When gaseous Hf(OMe)4(OMe2) (name: (dimethyl ether)tetramethoxohafnium) is calculated with ωB97X-D3(BJ), the center-to-ligand d$_{min}$(Hf–O) is 1.931 angstrom, the max. central atom-ligand distance d(Hf-O) is 2.356 angstrom, the narrowest O–Hf–O angle is 79 ° and the largest O–Hf–O bond angle is 178 °.